First-principles data

According to LDA, neutral V(Ti) (site 5 of 5) in Cu8 Ti7 W1 (Amm2) (32-site supercell) has an average DOS within approximately ±0.4 eV of the Fermi level of 0.660 states/eV per atom.

At the LDA level, Pd(Nb) in Nb (1/32 substitution) shows an average DOS within approximately ±0.4 eV of the Fermi level of 1.341 states/eV per atom.

At the r²SCAN level, neutral V(Cu) (next to 6 Cu and 8 Ti) in Cu3 Mo1 Ti4 (P4/mmm) (32-site supercell) shows an average DOS within approximately ±0.4 eV of the Fermi level of 0.876 states/eV per atom, a near-E_F spin polarization of 6.42 % and a largest local spin magnetic moment μ_spin of 0.866 μB.

At the HSE level, Pd5Cu2Sb (Fmmm) shows an average DOS within approximately ±0.4 eV of the Fermi level of 0.302 states/eV per atom.